First-principles data

crystal	space group	case	method	remark	result
HfSTe	-	freestanding sheet	HSE06@PBE	doubtful	valence band maximum below the vacuum level 5.56 eV
WMoTe$_4$	C2/m	[010] axis strained uniaxially by -1%	rVV10	-	maximum distance from Mo to its first-shell neighbors 2.771 Å